Calculated properties

We ran r2SCAN meta-GGA on an O vacancy with added H near the interface of amorphous SiO2 on amorphous InGaZnO4 (model 2) (3.4 Å into the amorphous InGaZnO4 from interface 2) (remark: one site in one model; includes a wider rearrangement of the stack; a lower structure may be missing; the passivant doesn't stay bonded at the defect; not checked against measurements) and found that its energy required to remove the H atom to a free neutral atom at fixed defect charge +2 is 3.11 eV. We ran HISS on Mg_Ga + H near the interface of amorphous Al₂O₃ on amorphous InGaZnO₄ (2.3 Å into the a-InGaZnO₄ from interface 1) (remark: one site in one model; includes a wider rearrangement of the stack; not checked against measurements) and found that its energy required to remove the H atom to a free neutral atom at fixed defect charge +1 is 3.81 eV, its E_b(H) at E_F = E_V of a-InGaZnO₄ (vs. free H atom, E_b > 0 means bound) is 6.29 eV and its E_bind of H (isolated-atom reference, positive = stable against loss of the atom), E_F at mid-gap of amorphous InGaZnO₄ is 4.52 eV. We ran HISS on the C_Si–H complex near the interface between SiO₂ and the polar faces of 4H-SiC (4H-SiC(0001) Si-face/SiO₂, interface no. 1, 3.2 Å on the semiconductor side) (remark: one site in one model; the passivant doesn't stay bonded at the defect; not checked against measurements) and found that its energy required to remove the H atom to a free neutral atom at fixed defect charge +1 is 3.93 eV, its energy required to remove the H atom to a free neutral atom at fixed defect charge 0 is 2.18 eV, its H binding energy E_B w.r.t. the free atom in the p-type limit (E_F at the VBM of 4H-SiC, positive means bound) is 3.90 eV and its binding energy relative to an isolated H atom with the Fermi level at midgap of 4H-SiC (positive = bound) is 2.18 eV. When substitutional Zn at the In site with added H near the interface between amorphous Al₂O₃ and bixbyite In₂O₃(001) (3.9 Å past interface 1 into the bixbyite In₂O₃) is calculated with HISS (remark: one site in one model; not checked against measurements), the energy required to remove the H atom to a free neutral atom at fixed defect charge +1 is 4.30 eV, the energy required to remove the H atom to a free neutral atom at fixed defect charge 0 is 5.03 eV, the binding energy E_B of H (free-atom reference, ε_F = E_VBM of cubic bixbyite In₂O₃, positive for exothermic binding) is 5.65 eV, the binding energy with respect to free atomic hydrogen for a mid-gap Fermi level in bixbyite-type In₂O₃ (positive means favourable) is 4.67 eV and the BE w.r.t. free H atom (positive = bound, E_F at bixbyite In₂O₃ CB edge) is 2.89 eV.